* amorphous SiO2 with 4.1 OH per nm², reaction O-H* + Mo(NtBu)2(NMe2)2 → O-Mo(NtBu)2(NMe2)* + HNMe2 (Mo(NtBu)2(NMe2)2 = bis(tert-butylimido)bis(dimethylamido)molybdenum) at a full inhibitor layer of trimethoxy(propyl)silane (bound by Si(nPr)(OMe)3 + H* → SiC5H13O2* + CH4O; 2.8 per nm²), 1.45 nm² cell, gas at 10 Pa: transition-state theory on ωB97M-V//r²SCAN+rVV10 (remark: not checked against measurements; from a constrained structure, not a true saddle; one patch of a glass that a learned potential made; the final products' energy is unknown; the slab has a lower form; with estimated vibrations) log10 of the net rate per site in s⁻¹, ignoring competing reactions (150 °C) -52.9, log10 of the net rate per site in s⁻¹, ignoring competing reactions (250 °C) -44.3, log10 of the net rate per site in s⁻¹, ignoring competing reactions (350 °C) -38.5